At the r²SCAN level, monoclinic Al4LaSi3 in P21/c, monoclinic shows a volume of 20.8 Å³/atom. At the r2SCAN+rVV10 level, ZnSnO in P3m1 shows a volume of 16.8 Å³/atom.